{"formula": "monoclinic Ga₃PAs₂", "sg": "Pm, no. 6", "xc": "PBEsol", "K_0 [GPa]": 75}
{"formula": "monoclinic Sr₂PbS₃", "sg": "C2/c, no. 15", "xc": "SevenNet-l3i5 (machine-learned potential)", "K_0 [GPa]": 50}
{"formula": "tetragonal CaPtAl", "sg": "P4/nmm, no. 129", "xc": "PBEsol", "K_0 [GPa]": 74}
{"formula": "orthorhombic Ni₅PdSi₃", "sg": "Amm2, no. 38", "xc": "r2SCAN", "K_0 [GPa]": 183}
{"formula": "rhombohedral Mn₂Fe₂Co", "sg": "R3m, no. 160", "xc": "r2SCAN", "K_0 [GPa]": 309}
{"formula": "tetragonal Ag₂ZnIn", "sg": "I4/mmm, no. 139", "xc": "PBEsol", "K_0 [GPa]": 94}
{"formula": "monoclinic MnIrSi₂", "sg": "C2/m, no. 12", "xc": "HSE06", "K_0 [GPa]": 276}
{"formula": "triclinic Mg₄SiGe₃P₂As₆", "sg": "P1, no. 1", "xc": "PET-OMAD-S (machine-learned potential)", "K_0 [GPa]": 59}
{"formula": "TiMoSn", "sg": "I4/mmm", "xc": "SevenNet-0 (machine-learned potential)", "K_0 [GPa]": 120}
{"formula": "trigonal PdNi₂", "sg": "P3̄m1, no. 164", "xc": "MEAM (force field)", "K_0 [GPa]": 188}
{"formula": "triclinic ZnHgGe₂P₂As₂", "sg": "P1, no. 1", "xc": "MACE-MPA-0 (machine-learned potential)", "K_0 [GPa]": 66}
{"formula": "orthorhombic VNbO₄", "sg": "Pmma, no. 51", "xc": "PET-OMat-S (machine-learned potential)", "K_0 [GPa]": 94}